Calculated properties

C15 PrMg2; DFT (r2SCAN); states at the Fermi level 0.91 per eV per atom
V4GeSiC2 [P-6m2]; DFT (r2SCAN); states at the Fermi level 0.57 per eV per atom
LaRuIrSi2 [I-4m2]; DFT (r2SCAN); states at the Fermi level 0.45 per eV per atom
La5Ag2Bi [I4/mcm]; DFT (r2SCAN); states at the Fermi level 1.00 per eV per atom